Calculated properties

formula; symmetry; case; functional; result
AgCuAs2S2; Pmn21; -; GGA-PBEsol; "cell length a 3.809 Å; b lattice parameter 11.69 Å; c-axis length 5.594 Å; volumetric mass density 5.137 g cm⁻³; average nearest-neighbor distance 2.301 Å; shortest interatomic contact 2.243 Å"
monoclinic ordered Zr0.5Ti0.5O2; Cm; vanadium substituting for Ti (4-fold site), dopant: V, 16.7%; GGA-PBEsol; "cell length a 12.62 Å; b lattice parameter 3.903 Å; c-axis length 9.090 Å; avg. dopant–NN distance (4 neighbors) 1.903 Å; lattice volume change on a per-atom basis 1.295 %"
NbMoN2; P3m1; -; GGA-PBE; "cell length a 2.901 Å; c-axis length 11.52 Å; volumetric mass density 8.576 g cm⁻³; average nearest-neighbor distance 2.186 Å; shortest interatomic contact 2.152 Å"
15R-carborundum; -; N substituting for C (site 1 of 5), site fraction 1/20; GGA-PBEsol; "cell length a 3.076 Å; c-axis length 37.69 Å; avg. dopant–NN distance (4 neighbors) 1.915 Å; lattice volume change on a per-atom basis -0.542 %"
trigonal tellurium; -; Bi at a substitutional site, biaxial ε∥ = +1.2% on (0001), doping level 1/27; PBE+D3(BJ); "cell length a 4.367 Å; c-axis length 5.904 Å; avg. dopant–NN distance (2 neighbors) 2.990 Å; lattice volume change on a per-atom basis -0.707 %"
tetragonal In2NiCo; P4/mmm; Al substituting for Ni, dopant: Al, 25%; LDA; "cell length a 3.159 Å; c-axis length 5.971 Å; avg. dopant–NN distance (8 neighbors) 2.759 Å; lattice volume change on a per-atom basis 4.211 %"
trigonal SnZrSSe3; P3m1; Sb substituting for Se (site 3 of 3), 8.33% Sb doping, +2.4% biaxial strain in the (0001) plane; rev-vdW-DF2; "cell length a 3.873 Å; c-axis length 11.78 Å; avg. dopant–NN distance (3 neighbors) 3.002 Å; lattice volume change on a per-atom basis -1.709 %"
trigonal Cd2CaP2; P-3m1; Zn substituting for Cd, site fraction 1/12; GGA-PBEsol; "cell length a 4.230 Å; c-axis length 6.916 Å; avg. dopant–NN distance (7 neighbors) 2.766 Å; lattice volume change on a per-atom basis -1.166 %"
Janus SnSSe; -; -; rev-vdW-DF2; "cell length a 3.776 Å; c-axis length 5.983 Å"
tetragonal Hf2CN; P4/mmm; -; r²SCAN; "cell length a 3.234 Å; c-axis length 4.570 Å"
tetragonal NiLaBN; P4/nmm; Al substituting for Ni, site fraction 1/8; LDA; "cell length a 3.679 Å; c-axis length 7.420 Å; avg. dopant–NN distance (4 neighbors) 2.184 Å; lattice volume change on a per-atom basis 1.451 %"
rhombohedral AgCoSi4; R-3m; -; GGA-PBEsol; "cell length a 3.793 Å; c-axis length 21.77 Å"
TaVC2; -; (11-20) film, ~9 Å slab cut parallel to the {110} planes of the cubic parent structure; GGA-PBE; "cell length a 5.267 Å; b lattice parameter 5.328 Å; average nearest-neighbor distance 2.085 Å; vertical height h between the lowest and highest atoms 7.758 Å"
cubic Laves phase Pd2Sr; -; Ag substituting for Pd, site fraction 1/16; GGA-PBEsol; "cell length a 7.808 Å; avg. dopant–NN distance (6 neighbors) 2.763 Å; lattice volume change on a per-atom basis 1.018 %"
rhombohedral Cd6SSe5; R3; Ag substituting for Cd (site 2 of 4), dopant: Ag, 4.17%; r²SCAN; "cell length a 7.451 Å; c-axis length 21.07 Å; avg. dopant–NN distance (4 neighbors) 2.614 Å; lattice volume change on a per-atom basis -0.375 %"
tetragonal ordered ZnS0.5Se0.5; I-42m; P substituting for S (site 2 of 2), dopant: P, 12.5%; GGA-PBEsol; "cell length a 5.462 Å; c-axis length 22.22 Å; avg. dopant–NN distance (4 neighbors) 2.305 Å; lattice volume change on a per-atom basis 0.057 %"